triclinic C13H10Cl2N2PtS (P-1) / r2SCAN+rVV10 / per-atom electron population of the occupied N(2p) states 3.1 / band center ε_2p − E_VBM of occupied N states -5.36 eV / per-atom electron population of the occupied H(1s) states 0.7 / band center ε_1s − E_VBM of occupied H states -5.82 eV / per-atom electron population of the occupied Pt(5d) states 8.5 / band center ε_5d − E_VBM of occupied Pt states -2.06 eV